Computed values

| Formula | Space group | Case | Functional | Average distance from Mg to its 4 nearest neighbors [Å] |
|---|---|---|---|---|
| Mg2Zn2S2SeTe | P1 | 2 + 2 superlattice | PBE | 2.584 |